Task: estimate the DFT (r2SCAN) result for Ba3Co(CN)3 in P63/m.
Answer: bulk modulus B 56 GPa